Simulation summary

We ran PET-OMAD-S (machine-learned potential) on wurtzite aluminum phosphide and found that its Hill shear modulus is 40.24 GPa, its aggregate Young's modulus Y (VRH) is 103.8 GPa, its elastic stiffness coefficient c$_{11}$ is 140.9 GPa, its elastic stiffness coefficient c$_{12}$ is 60.20 GPa, its elastic stiffness coefficient c$_{13}$ is 44.19 GPa and its elastic stiffness coefficient c$_{33}$ is 161.5 GPa.

When Pb$_{3}$Sr (Pm-3m, no. 221) ((111)-plane biaxial strain: +1%) is calculated with PBEsol (remark: doubtful), the mean carrier speed at the Fermi energy is 5.365 10⁵ m/s.